With r²SCAN, we obtain for Cu2SiSe2S (Cmc21) (at 300 K) a lattice thermal conductivity κL in the a direction of 4.0 W/m-K, a κph ∥ b of 4.0 W/m-K and a κL,c of 4.7 W/m-K.
Calculations on KO2Y (No. 166) (calculated at 300 K) with r²SCAN yield a lattice thermal conductivity κL in the a direction of 11 W/m-K, a κph ∥ b of 11 W/m-K and a κL,c of 4.7 W/m-K.
With r2SCAN+rVV10, we obtain for AgBaLaS3 (No. 62) (calculated at 600 K) a lattice thermal conductivity κL in the a direction of 0.67 W/m-K, a κph ∥ b of 1.2 W/m-K and a κL,c of 0.66 W/m-K.
With r²SCAN, we obtain for InMgO4Rh (No. 91) (calculated at 600 K) a lattice thermal conductivity (kL) of 10 W/m-K, a lattice contribution to thermal conductivity in the isotopically pure limit of 11 W/m-K, a lattice thermal conductivity at a crystallite size of 100 nm of 5.8 W/m-K, a phonon thermal diffusivity of 3.2 mm²/s, an isochoric heat capacity per unit volume of 3.28 MJ/(m³ K) and a Cv-weighted anharmonic phonon linewidth as % of frequency of 1.7.
With r²SCAN, we obtain for BaBi2Mo4O16 (No. 15) (calculated at 300 K) a lattice thermal conductivity (kL) of 1.1 W/m-K, a lattice contribution to thermal conductivity in the isotopically pure limit of 1.1 W/m-K, a lattice thermal conductivity at a crystallite size of 100 nm of 1.0 W/m-K, a phonon thermal diffusivity of 0.51 mm²/s, an isochoric heat capacity per unit volume of 2.18 MJ/(m³ K) and a Cv-weighted anharmonic phonon linewidth as % of frequency of 4.4.
Calculations on AlBiO6Ru (No. 102) (calculated at 300 K) with r²SCAN yield a lattice thermal conductivity κL in the a direction of 11 W/m-K, a κph ∥ b of 11 W/m-K and a κL,c of 14 W/m-K.
Calculations on pyroxene-type BiGaO3 (calculated at 300 K) with r²SCAN yield a lattice thermal conductivity (kL) of 3.0 W/m-K, a lattice contribution to thermal conductivity in the isotopically pure limit of 3.0 W/m-K, a lattice thermal conductivity at a crystallite size of 100 nm of 2.4 W/m-K, a phonon thermal diffusivity of 1.3 mm²/s, an isochoric heat capacity per unit volume of 2.38 MJ/(m³ K) and a Cv-weighted anharmonic phonon linewidth as % of frequency of 2.8.
Calculations on CuCo2(AsO4)2 (P-1) (at 600 K) with r2SCAN+U yield a lattice thermal conductivity κL in the a direction of 4.4 W/m-K, a κph ∥ b of 3.7 W/m-K and a κL,c of 3.2 W/m-K.
With r²SCAN, we obtain for β-RuP4 (P-1) (at 600 K) a lattice thermal conductivity (kL) of 13 W/m-K, a lattice contribution to thermal conductivity in the isotopically pure limit of 13 W/m-K, a lattice thermal conductivity at a crystallite size of 100 nm of 7.9 W/m-K, a phonon thermal diffusivity of 5.1 mm²/s, an isochoric heat capacity per unit volume of 2.51 MJ/(m³ K) and a Cv-weighted anharmonic phonon linewidth as % of frequency of 0.79.
Calculations on BeLiP (No. 129) (calculated at 300 K) with r²SCAN yield a lattice thermal conductivity κL in the a direction of 11 W/m-K, a κph ∥ b of 11 W/m-K and a κL,c of 5.0 W/m-K.
Calculations on S6V5 (No. 163) (calculated at 600 K) with r²SCAN yield a lattice thermal conductivity κL in the a direction of 4.3 W/m-K, a κph ∥ b of 4.3 W/m-K and a κL,c of 5.8 W/m-K.
With r²SCAN, we obtain for MgN2Zn2 (No. 164) (calculated at 300 K) a lattice thermal conductivity (kL) of 3.7 W/m-K, a lattice contribution to thermal conductivity in the isotopically pure limit of 3.7 W/m-K, a lattice thermal conductivity at a crystallite size of 100 nm of 3.1 W/m-K, a phonon thermal diffusivity of 1.2 mm²/s, an isochoric heat capacity per unit volume of 3.13 MJ/(m³ K) and a Cv-weighted anharmonic phonon linewidth as % of frequency of 7.8.
With r²SCAN, we obtain for O6Se2Si (No. 14) (calculated at 600 K) a lattice thermal conductivity (kL) of 6.0 W/m-K, a lattice contribution to thermal conductivity in the isotopically pure limit of 6.0 W/m-K, a lattice thermal conductivity at a crystallite size of 100 nm of 4.5 W/m-K, a phonon thermal diffusivity of 2.1 mm²/s, an isochoric heat capacity per unit volume of 2.81 MJ/(m³ K) and a Cv-weighted anharmonic phonon linewidth as % of frequency of 2.7.
With r²SCAN, we obtain for geikielite (MgO3Ti) (calculated at 600 K) a lattice thermal conductivity (kL) of 5.9 W/m-K, a lattice contribution to thermal conductivity in the isotopically pure limit of 5.9 W/m-K, a lattice thermal conductivity at a crystallite size of 100 nm of 4.7 W/m-K, a phonon thermal diffusivity of 1.6 mm²/s, an isochoric heat capacity per unit volume of 3.71 MJ/(m³ K) and a Cv-weighted anharmonic phonon linewidth as % of frequency of 4.2.
Calculations on AlLa3MnSe7 (No. 173) (calculated at 600 K) with r2SCAN+rVV10 yield a lattice thermal conductivity κL in the a direction of 0.64 W/m-K, a κph ∥ b of 0.64 W/m-K and a κL,c of 0.91 W/m-K.
Calculations on ordered Hg0.5Zn0.5Se (No. 8) (calculated at 300 K) with r2SCAN+rVV10 yield a lattice thermal conductivity κL in the a direction of 0.72 W/m-K, a κph ∥ b of 1.2 W/m-K and a κL,c of 0.69 W/m-K.
Calculations on CaP2SrZn (No. 36) (calculated at 600 K) with r²SCAN yield a lattice thermal conductivity (kL) of 1.3 W/m-K, a lattice contribution to thermal conductivity in the isotopically pure limit of 1.3 W/m-K, a lattice thermal conductivity at a crystallite size of 100 nm of 1.1 W/m-K, a phonon thermal diffusivity of 0.75 mm²/s, an isochoric heat capacity per unit volume of 1.66 MJ/(m³ K) and a Cv-weighted anharmonic phonon linewidth as % of frequency of 4.4.
Calculations on Sr3InP3 (Pnma) (at 600 K) with r2SCAN+rVV10 yield a lattice thermal conductivity (kL) of 1.1 W/m-K, a lattice contribution to thermal conductivity in the isotopically pure limit of 1.1 W/m-K, a lattice thermal conductivity at a crystallite size of 100 nm of 0.94 W/m-K, a phonon thermal diffusivity of 0.74 mm²/s, an isochoric heat capacity per unit volume of 1.49 MJ/(m³ K) and a Cv-weighted anharmonic phonon linewidth as % of frequency of 3.9.
Calculations on BrOTi (No. 59) (calculated at 600 K) with r2SCAN+U+rVV10 yield a lattice thermal conductivity κL in the a direction of 5.0 W/m-K, a κph ∥ b of 7.0 W/m-K and a κL,c of 0.67 W/m-K.
Calculations on Ag2CdSiTe4 (No. 121) (calculated at 300 K) with r2SCAN+rVV10 yield a lattice thermal conductivity κL in the a direction of 0.83 W/m-K, a κph ∥ b of 0.83 W/m-K and a κL,c of 0.63 W/m-K.
With r2SCAN+U, we obtain for 2H-AgCoO2 (No. 194) (calculated at 300 K) a lattice thermal conductivity κL in the a direction of 99 W/m-K, a κph ∥ b of 99 W/m-K and a κL,c of 44 W/m-K.
Calculations on ClGdO3Se (No. 62) (calculated at 300 K) with r²SCAN yield a lattice thermal conductivity (kL) of 1.8 W/m-K, a lattice contribution to thermal conductivity in the isotopically pure limit of 1.8 W/m-K, a lattice thermal conductivity at a crystallite size of 100 nm of 1.5 W/m-K, a phonon thermal diffusivity of 1.0 mm²/s, an isochoric heat capacity per unit volume of 1.76 MJ/(m³ K) and a Cv-weighted anharmonic phonon linewidth as % of frequency of 3.6.
Calculations on AuCN (No. 183) (calculated at 300 K) with r2SCAN+rVV10 yield a lattice thermal conductivity κL in the a direction of 1.2 W/m-K, a κph ∥ b of 1.2 W/m-K and a κL,c of 55 W/m-K.
With r2SCAN+rVV10, we obtain for Ho2MgSe4 spinel (calculated at 300 K) a lattice thermal conductivity (kL) of 5.2 W/m-K, a lattice contribution to thermal conductivity in the isotopically pure limit of 5.2 W/m-K, a lattice thermal conductivity at a crystallite size of 100 nm of 2.5 W/m-K, a phonon thermal diffusivity of 3.6 mm²/s, an isochoric heat capacity per unit volume of 1.45 MJ/(m³ K) and a Cv-weighted anharmonic phonon linewidth as % of frequency of 1.3.